First-principles data

Within ωB97M-V/SMD//B3LYP-D4 with no outer waters, the aqueous conversion of [Ag(NO3)2(H2O)2]⁻ (roughly seesaw, singlet, ligand bound by 2 O) to [Ag(NO3)2]⁻ (linear, singlet, ligand bound by 2 O) (balanced by liquid water; ligand, in any protonation state: nitrate) (remark: not checked against measurements) is found to have a standard Gibbs free energy change at 25 °C of -15.8 kJ mol⁻¹.